Simulation summary

layered hexagonal (held flat) ZnO with Be on 8.33% of the cation sites (clamped to the wurtzite phase's (0001) plane at -3% biaxial strain, one quasi-random Zn44Be4O48 cell) was studied in HSE06 on r²SCAN+rVV10 geometries (remark: not checked against measurements), where its highest occupied level with respect to that of the wurtzite film, using the anions for alignment equals -0.16 eV and its lowest unoccupied level with respect to that of the wurtzite film, using the anions for alignment equals -0.27 eV.
Within HSE06 on r²SCAN+rVV10 geometries, layered hexagonal (held flat) AlN with Hf on 6.25% of the cation sites and compensating vacancies on 2.08% of the cation sites (clamped to the wurtzite phase's (0001) plane at +1% biaxial strain, one quasi-random Al44Hf3N48 cell) (remark: not checked against measurements) is found to have a highest occupied level with respect to that of the wurtzite film, using the anions for alignment of 0.13 eV and a lowest unoccupied level with respect to that of the wurtzite film, using the anions for alignment of 0.20 eV.
Within HSE06 on r²SCAN+rVV10 geometries, layered hexagonal AlN alloyed with Ca and Si (16.7% and 16.7% of the cation sublattice, respectively), flat layers imposed (film constrained in plane to the (0001) net of the wurtzite phase, equibiaxial strain +3%, alloy modeled by one Al32Ca8Si8N48 SQS) (remark: not checked against measurements) is found to have a highest occupied level with respect to that of the wurtzite film, using the anions for alignment of 0.40 eV and a lowest unoccupied level with respect to that of the wurtzite film, using the anions for alignment of 0.59 eV.